DFT results

Ga4AlIn5P4Sb6 (Cm) / DFT-r2SCAN / energy of mixing from Ga2Al3P2Sb3 and Ga2In3P2Sb3 in the R3m structure -2.150 meV/atom